Computed values

Formula; Case; Functional; Remark; Result
amorphous Si3N4 with F and NH surface densities of 4.3 and 4.3 nm⁻², respectively; "etch step (*N)2SiF2 + HF(g) → (*N)SiF3 + *NH (HF breaking the Si-N back bond; once the site has reacted with 1 HF), 1.16 nm² slab cell, reaction at the Si with starting bonds of 1.58 and 1.58 Å to F and 1.72 and 1.74 Å to N, of which the 1.72 Å one is cleaved"; rev-vdW-DF2//r2SCAN+rVV10; "not checked against measurements; one patch of a glass that a learned potential made; one site of one small amorphous model; the surface is metastable, as it has a lower form"; "reactant adsorption energy (negative if bound) -0.41 eV; E(product) − E(separated reactants) at the best site found -1.30 eV"
amorphous Al2O3 with 7.2 F per nm²; ligand transfer F* + BCl3 → Cl* + BFCl2, which hands Cl to a top Al atom (originally bonded to 2 O and 2 F), 1.11 nm² cell; ωB97M-V//r2SCAN+rVV10; "not checked against measurements; one patch of a glass that a learned potential made; the surface is metastable, as it has a lower form"; "adsorption energy before reaction (negative if bound) -0.55 eV; overall reaction energy, separated reactants to separated products -0.41 eV; ΔE_rxn (separated reactants → adsorbed products, before desorption) -0.89 eV; desorption energy of the gaseous reaction product 0.49 eV"
otherwise H-covered Si(001)-2×1 with rebonded SB steps; reaction Si3H8(g) → SiH(SiH3)2* + H* (dissociative adsorption) at the two atoms of the upper terrace's last dimer (bare Si and bare Si), 4.73 nm² cell; rev-vdW-DF2//r2SCAN+rVV10; not checked against measurements; "adsorption energy before reaction (negative if bound) -0.52 eV; energy of reaction, from isolated reactants to product -2.35 eV"
otherwise hydrogen-terminated 4H-SiC(000-1) surface with steps one bilayer high; "reaction SiH2Cl2(g) → SiH2Cl* + Cl* (dissociative adsorption; SiH2Cl goes to the C atom and Cl to the Si atom) at an atom of a step's edge and a top atom bonded to it (bare Si and bare C), surface cell area 2.62 nm²"; RPBE//r2SCAN+rVV10; not checked against measurements; "adsorption energy before reaction (negative if bound) 0.21 eV; energy of reaction, from isolated reactants to product -2.16 eV"
Si0.5Ge0.5(001)-2×1 with co-adsorbed H on surrounding sites; reaction Ge2H6(g) → GeH3* + GeH3* (dissociative adsorption) at the two atoms of one dimer (bare Si and bare Si), surface cell area 2.46 nm²; RPBE//r2SCAN+rVV10; "not checked against measurements; one random arrangement of the alloy"; "adsorption energy before reaction (negative if bound) 0.24 eV; energy of reaction, from isolated reactants to product -1.80 eV"
bare m-HfO2(-111); reaction SiMe2(NMe2)2 → SiMe2(NMe2)* + NMe2* (dissociative adsorption), surface cell area 1.31 nm²; ωB97M-V//r2SCAN+rVV10; not checked against measurements; "adsorption energy before reaction (negative if bound) -2.17 eV; energy of reaction, from isolated reactants to product -2.20 eV; E(product, best site found) − E(separated reactants) -2.70 eV"
amorphous SiO2 with a surface OH concentration of 4.1 per nm²; reaction O-H* + SiH3(NEt2) → O-SiH3* + HNEt2 (first ligand exchange), surface cell area 1.45 nm²; ωB97M-V//r2SCAN+rVV10; "not checked against measurements; one patch of a glass that a learned potential made"; "adsorption energy before reaction (negative if bound) -1.09 eV; reaction energy ΔE, separated reactants → separated products -0.69 eV; energy change from the separated reactants to the separated products, at the energetically preferred site found -0.80 eV; ΔE_rxn from the separated reactants to the adsorbed products, prior to desorption -1.34 eV; energy cost of desorbing the gaseous product from the surface 0.64 eV"
amorphous Ta2O5 with a surface OH concentration of 4.7 per nm²; reaction O-H* + Zr(NMe2)4 → O-Zr(NMe2)3* + HNMe2 (first ligand exchange), surface cell area 1.27 nm²; HSE06-D3(BJ)//r2SCAN+rVV10; "not checked against measurements; one patch of a glass that a learned potential made"; "adsorption energy before reaction (negative if bound) -1.71 eV; ΔE_rxn from the separated reactants to the adsorbed products, prior to desorption -2.19 eV"
AlN(10-10), outermost Al atoms each bonded to one NH2, outermost N atoms each bonded to one H; "reaction N-AlEt2* + H → N-AlEt* + C2H6 (ligand's removal by a hydrogen atom; following N-H* + AlEt3 → N-AlEt2* + C2H6; the grafted Al is bonded to one N and one NH2 of the surface), surface cell area 0.93 nm²"; r2SCAN+rVV10; not checked against measurements; "adsorption energy before reaction (negative if bound) -0.18 eV; reaction energy ΔE, separated reactants → separated products -1.38 eV; ΔE_rxn from the separated reactants to the adsorbed products, prior to desorption -1.64 eV; energy cost of desorbing the gaseous product from the surface 0.26 eV"
clean Si(001)-(2×1) with one top-layer P neighbour that is not bonded to the reaction site, at the nearest like site; reaction SiH2Cl2(g) → SiHCl2* + H* (dissociative adsorption) at the two atoms of one dimer (bare Si and bare Si), surface cell area 2.36 nm²; rev-vdW-DF2//r2SCAN+rVV10; not checked against measurements; "adsorption energy before reaction (negative if bound) -0.47 eV; energy of reaction, from isolated reactants to product -2.22 eV"
H-covered Ge(110); "reaction Si3H8(g) + H* → SiH3* + Si2H6(g) (exchange with a surface group; the two bonds swap partners) at a surface Ge atom, 1.36 nm² cell"; rev-vdW-DF2//r2SCAN+rVV10; not checked against measurements; "adsorption energy before reaction (negative if bound) -0.35 eV; reaction energy ΔE, separated reactants → separated products -0.30 eV; ΔE_rxn from the separated reactants to the adsorbed products, prior to desorption -0.56 eV; energy cost of desorbing the gaseous product from the surface 0.26 eV"
bare amorphous InGaZnO4; "etch step *ZnF + HF(g) → *ZnF-F + H (on 1 O) (HF splitting its H-F bond; once the site has reacted with 1 HF), at a site with one Zn that starts bonded to F at 1.96, O at 1.96, O at 1.98 and O at 2.04 Å, 1.16 nm² cell"; r2SCAN+rVV10; "not checked against measurements; one patch of a glass that a learned potential made; the reference surface relaxed to a lower form"; "reactant adsorption energy (negative if bound) -0.96 eV; ΔE_rxn from isolated reactants to product -0.90 eV"
GaN(000-1):H; reaction H(g) + H* → H2(g) (abstraction by a radical) at a surface N atom, H-covered to 0.75 monolayer, 1.05 nm² periodic surface cell; r2SCAN+rVV10; not checked against measurements; "adsorption energy before reaction (negative if bound) -0.09 eV; reaction energy ΔE, separated reactants → separated products 0.05 eV; ΔE_rxn from the separated reactants to the adsorbed products, prior to desorption -0.02 eV; energy cost of desorbing the gaseous product from the surface 0.07 eV"
hydroxylated wurtzite ZnO(0001) with 5.6 bridging OH/nm²; "reaction O-GaEt2* + H2O → O-GaEt(OH)* + C2H6 (co-reactant's ligand exchange; following O-H* + GaEt3 → O-GaEt2* + C2H6; the grafted Ga is bonded to one O and one OH of the surface), surface cell area 1.08 nm²"; RPBE//r2SCAN+rVV10; "not checked against measurements; the polar slab has an unscreened field"; "adsorption energy before reaction (negative if bound) -0.80 eV; reaction energy ΔE, separated reactants → separated products -1.49 eV; energy change from the separated reactants to the separated products, at the energetically preferred site found -1.60 eV; ΔE_rxn from the separated reactants to the adsorbed products, prior to desorption -1.13 eV; energy cost of desorbing the gaseous product from the surface -0.36 eV"
(0001)-oriented Ru surface carrying 25% of a monolayer of O in hcp hollows with 2×2 ordering; reaction H2 → H* + H* (dissociative adsorption), surface cell area 1.01 nm²; RPBE//r2SCAN+rVV10; not checked against measurements; "adsorption energy before reaction (negative if bound) -0.25 eV; energy of reaction, from isolated reactants to product -0.23 eV; E(product, best site found) − E(separated reactants) -0.37 eV"
bare anatase TiO2(101); "etch step *TiCl3 + HCl(g) → *TiCl3-Cl + H (on 1 O) (HCl splitting its H-Cl bond; once the site has reacted with 3 HCl), 1.16 nm² cell"; HSE06-D3(BJ)//r2SCAN+rVV10; not checked against measurements; adsorption energy before reaction (negative if bound) -0.76 eV